First-principles data

Crystal, Space group, Case, Functional, Remark, Result
hafnon (hafnium orthosilicate), -, hydrogen interstitial defect adjacent to a substitutional nitrogen impurity at the oxygen site, HSE06 hybrid DFT, N_O–H_i(+6) may not be converged; the host may rearrange around N_O–H_i(+6), (6+/2+) level relative to the valence band maximum 0.61 eV; (6+/2+) level's depth below the conduction band minimum 6.63 eV
CaGe4O9, C2, "Sb on Ge's site, site 2a at 0 0.69 0", DD-RSH-CAM, -, (+/−) level relative to the valence band maximum 6.31 eV; (+/−) level's depth below the conduction band minimum 0.84 eV
AgCuGeSe3, #9, germanium on the copper site, r2SCAN with HSE06 band edges, further charges may be stable, (+/0) level relative to the valence band maximum 0.44 eV; (+/0) level's depth below the conduction band minimum 0.01 eV
Sr3P6O6N8, #147, "nitrogen vacancy, Wyckoff site 6g, x = 0.03, y = 0.33, z = 0.39", HSE06 hybrid DFT, further charges may be stable, (+/−) level relative to the valence band maximum 3.14 eV; (+/−) level's depth below the conduction band minimum 2.87 eV; (−/2−) level relative to the valence band maximum 4.53 eV; (−/2−) level's depth below the conduction band minimum 1.48 eV; (2−/3−) level relative to the valence band maximum 4.96 eV; (2−/3−) level's depth below the conduction band minimum 1.05 eV
cinnabar (mercuric sulfide), #154, substitutional chlorine impurity at the sulfur site, r2SCAN+rVV10 with HSE06 band edges, -, (+/−) level relative to the valence band maximum 1.73 eV; (+/−) level's depth below the conduction band minimum 0.48 eV
YSeF, P21/m, "Zr on Y's site, site 2e at 0.54 0.25 0.37", r2SCAN with HSE06 band edges, -, (+/0) level relative to the valence band maximum 2.10 eV; (+/0) level's depth below the conduction band minimum 0.95 eV; (0/−) level relative to the valence band maximum 2.71 eV; (0/−) level's depth below the conduction band minimum 0.35 eV
AgZn2GaO4, I-42m, Li on Zn's site, HSE06 hybrid DFT, further charges may be stable, (0/−) level relative to the valence band maximum 0.70 eV; (0/−) level's depth below the conduction band minimum 0.95 eV
PtO2N2, #166, substitutional fluorine impurity at the oxygen site, HSE06 hybrid DFT, further charges may be stable, (+/0) level relative to the valence band maximum 1.35 eV; (+/0) level's depth below the conduction band minimum 2.00 eV; (0/−) level relative to the valence band maximum 2.85 eV; (0/−) level's depth below the conduction band minimum 0.50 eV
Ba2GeS4, #62, substitutional iron impurity at the germanium site, r2SCAN+rVV10 with HSE06 band edges, "The perfect crystal gains by a distortion that a defect or a carrier set off in another calculation, so it is probably unstable at 0 K, and these numbers are for the undistorted form", (2+/+) level relative to the valence band maximum 0.24 eV; (2+/+) level's depth below the conduction band minimum 3.12 eV; (+/0) level relative to the valence band maximum 0.70 eV; (+/0) level's depth below the conduction band minimum 2.67 eV; (0/−) level relative to the valence band maximum 1.19 eV; (0/−) level's depth below the conduction band minimum 2.17 eV
bridgmanite (MgSiO3), Pnma, "O vacancy, site 8d at 0.2 0.55 0.7", r2SCAN with HSE06 band edges, -, (2+/+) level relative to the valence band maximum 4.04 eV; (2+/+) level's depth below the conduction band minimum 3.89 eV; (+/0) level relative to the valence band maximum 4.31 eV; (+/0) level's depth below the conduction band minimum 3.62 eV; (0/−) level relative to the valence band maximum 6.77 eV; (0/−) level's depth below the conduction band minimum 1.17 eV
Ba3InSe4Br, I4/mcm, F on Se's site, HSE06 hybrid DFT, -, (+/−) level relative to the valence band maximum 1.97 eV; (+/−) level's depth below the conduction band minimum 1.17 eV
Hg2BeTe3, #36, "substitutional iodine impurity at the tellurium site, crystallographic site 8b, atomic coordinates (0.15, 0.19, 0.39)", r2SCAN+rVV10 with HSE06 band edges, -, (+/0) level relative to the valence band maximum 1.21 eV; (+/0) level's depth below the conduction band minimum 0.01 eV